| Compound | Symmetry | System | Method | Remark | Result |
|---|---|---|---|---|---|
| PbZrO₃ | P2₁/c | F_O center (next to 3 Zr), 1 in 24 | DFT-r2SCAN | - | lattice parameter a 7.318 Å; lattice parameter b 5.553 Å; c 7.621 Å; average distance from the dopant site to its 3 nearest neighbors 2.304 Å; volumetric strain based on volume per atom 1.915 % |
| HP2-SiS2 | P21/c | Na substituting for Si (site 3 of 3), 1 in 12 | DFT-HSE06 | - | average distance from the dopant site to its 4 nearest neighbors 2.995 Å; volumetric strain based on volume per atom 13.68 % |
| Pt₂NiGe₄ | R-3m | (11-20) surface, 5.9 Å film | DFT-HSE06 | - | density of states within about 0.2 eV of the Fermi energy 0.362 states/eV per atom |
| Ta₂V₂Cr₃W₅Mo₄ | I-42m | - | optPBE-vdW | doubtful: it includes the strain energy of another functional's geometry | formation energy 0.0 eV atom⁻¹ |
| Bi₂InSb₃Te₉ | P3m1 | neutral V_Te center (site 4 of 9), 45-atom cell | PBE0 | - | theoretical largest energy gap near the Fermi level 1.003 eV; theoretical electronic gap between occupied and empty levels 1.003 eV |
| Mg4ZnIn5 | P-1 | - | r2SCAN+D3(BJ)-ATM | - | formation energy -0.1 eV atom⁻¹ |
| KNa₂ | P6₃/mmc | neutral Na_K center, 36-atom cell | DFT-PBEsol | - | density of states within about 0.4 eV of the Fermi energy 0.569 states/eV per atom |
| CaP₂O₄H₄ | C2/c | - | HISS | - | theoretical largest energy gap near the Fermi level 7.842 eV; theoretical electronic gap between occupied and empty levels 7.842 eV |
| NaIO3 | Pnma | (100) surface, 6.4 Å film | DFT-HSE06 | - | ionization potential (IP) 7.9 eV |
| CdZn3Te4 | Cm | (010) surface, 10.9 Å film | r2SCAN+D4 | doubtful: it includes the strain energy of another functional's geometry | surface energy σ 0.4 J m-2 |
| Sr₅Pb₃O₈ | Imm2 | - | r2SCAN+rVV10 | doubtful: the cell and its end members may not have kept one structure | energy relative to the composition-weighted average of PbO and SrO in their Pbcm forms 27.05 meV atom⁻¹ |
| VSnS4 | P2/c | sheet, 1 layer | PBEsol+DMFT | - | max. long-lived d moment (PM state) 0.866 μ_B; largest instantaneous d-shell magnetic moment 1.903 μ_B; mass enhancement factor 1.898 |